Calculated properties

Formula, Symmetry, Theory, Result
CaVSi2O7, C2, r2SCAN+U, V 3d electron count per atom (filled states) 2.9; centre of gravity of the occupied V 3d states with respect to the top of the valence band -3.43 eV; Si 3p electron count per atom (filled states) 0.9; centre of gravity of the occupied Si 3p states with respect to the top of the valence band -5.23 eV; O 2p electron count per atom (filled states) 5.1; centre of gravity of the occupied O 2p states with respect to the top of the valence band -3.60 eV
orthorhombic C7H8OS2, "Pca21, #29", r2SCAN+rVV10, S 3p electron count per atom (filled states) 3.4; centre of gravity of the occupied S 3p states with respect to the top of the valence band -3.39 eV